Calculated properties

| compound | symmetry | system | method | remark | result |
|---|---|---|---|---|---|
| HCl + Hf(OH)3(NH2) → NH3 + HfCl(OH)3 (in water) | - | 1 M undissociated species in pure water, implicit solvent only | ωB97M-V/C-PCM//B3LYP-D4 | checked against only a few measurements | change in Gibbs energy on reaction at 25 °C -138.6 kJ/mol |
| gaseous acetonitrile (MeCN) | - | C atom (bonded to 3 H and C), isolated-molecule calculation | HSE06 ΔSCF on r2SCAN+rVV10 geometries | - | C 1s photoelectron peak position on a vacuum-referenced binding-energy scale calibrated with one experimental line 292.80 eV; shift in C 1s core ionisation energy relative to carbon attached to 4 H in CH4 gas 1.96 eV |
| β-Si3N4 | - | Ge-vacancy pair (Ge_Si–V_N), charge -2, spin 1/2, on the N site with 3 Si at a mean 1.74 Å, about Cs symmetry, nucleus: Si with 4 N at 1.72 to 1.75 Å, 5.16 Å from the atom with the most spin, mean of 2 alike | r2SCAN on HSE06 geometries | the isotropic part lacks core polarization | A_iso(²⁹Si) -5.59 MHz; A_dip(²⁹Si) (A∥ = A_iso + 2A_dip) -0.98 MHz |
| excess Rh atom in a SiC:H dielectric with 42% H | - | mean of per-cell minimum-energy sites | r2SCAN+rVV10 on r2SCAN geometries | not checked against measurements; the glass is a bond-switching model; charge or spin leaves the guest in some cells; a charge between them is left out, as it didn't stay on the guest; inside a band | transition level ε(3+/+) measured from the VBM -0.60 eV |
| elementary step CHCHCCHCH* → CHCHC* + C2H2* on θ-CuAl2(001) with Al termination | - | - | RPBE//rev-vdW-DF2 | a much lower path may exist | Ea from the adsorbed reactant 1.64 eV |
| fluorite-type CoSi2 | Fm-3m | Ru on Co's site | DFT (PBEsol) | not checked against measurements | Ω_rel 7.0 Å³; formation energy sensitivity to equibiaxial tensile strain in the (001) plane, ∂E_form/∂ε -66 meV/%; strain derivative of the defect formation energy under uniaxial tension along [100] -21 meV/% |
| inward hopping of C at the Rh (110) facet | - | C areal density 1.6 nm⁻², initial state: most stable surface site, final state: most stable subsurface site no deeper than 2.15 Å | rev-vdW-DF2 + harmonic transition-state theory | - | log₁₀(k/s⁻¹) at 200 °C 3.6; log₁₀(k/s⁻¹) at 300 °C 5.3; log₁₀(k/s⁻¹) at 400 °C 6.4 |
| gas-phase ion-pair formation e⁻ + Ga(CH2Ph)Cl2 → GaCl2⁻ + CH2Ph⁺ + e⁻ | - | - | r2SCAN-D4//ωB97X-D3(BJ) | not checked against measurements | 0 K thermochemical threshold energy 6.81 eV |
| gaseous Ru(C6H6)(dmbd) | - | dmbd: 2,3-dimethylbutadiene | ωB97M-V//PBE0-D3(BJ) | - | spin multiplicity of the lowest-energy spin state 1 |
| Cu4Zr3Si4 | Immm | crystal structure from r²SCAN, cell edges a, b, c in order of increasing length | DFT (PBEsol) | - | mean Fermi velocity vF 4.11 ×10⁵ m/s |
| CH3CH2C adsorbed on Si-terminated TiSi2(111) (Strukturbericht C54) | - | - | rev-vdW-DF2 | - | nearest surface Si distance from adsorbate C 1.89 Å; nearest surface Ti distance from adsorbate C 2.25 Å; longest C-C bond length in the adsorbate 1.55 Å; max. C-H bond length (adsorbate) 1.11 Å |
| Ir(111)-(2×2) with 0.25 ML of O in fcc sites | - | C atom (bonded to H and 2 C, and to Ir of the surface; C-C 1.42 to 1.47 Å, C-surface Ir 2.30 Å; one of 2 alike) of intact adsorbed benzene, at a coverage of 0.98/nm² | PBEsol ΔSCF on r2SCAN+rVV10 geometries | its lab check passed, but had no case like this; a bond of the surface opens | EB(C 1s) (EF = 0, calibrated to one experimental line) 284.40 eV |
| otherwise clean Si(001)-2×1 with one Sn atom substituted at the nearest equivalent top-layer site that is not bonded to the site | - | reaction H* + H* → H2(g) (recombinative desorption) at neighbouring atoms of two dimers in one row (Si-H and Si-H), in-plane supercell area 2.36 nm² | r2SCAN+rVV10 | not checked against measurements; a bare dimer is flat rather than buckled in some state | energy of reaction to the separated products 1.90 eV; pre-desorption reaction energy (to adsorbed products) 2.13 eV |
| adsorbate-free anatase TiO2(101) | - | etch step *TiF2 + HF(g) → *TiF2-F + H (on 1 O) (HF splitting its H-F bond; once the site has reacted with 2 HF), 1.16 nm² slab cell | HSE06-D3(BJ)//r2SCAN+rVV10 | not checked against measurements | pre-reaction adsorption energy, negative for a bound state -0.61 eV; reaction energy referenced to the separated reactants -0.28 eV |
| reaction SnBrI3(g) → SnI3(g) + Br(g) | - | - | PBE0-D3(BJ)//ωB97X-D3(BJ) | not checked against measurements | D_0 2.83 eV |
| CoH(PF2)(PF3)2* → Co(PF2)(PF3)2* + H* on Al/Co-terminated CoAl(110) | - | - | rev-vdW-DF2 | this method puts whole depositions too far uphill; the program warned about an electronic state | surface reaction energy ΔE, each adsorbate in its own cell -0.19 eV |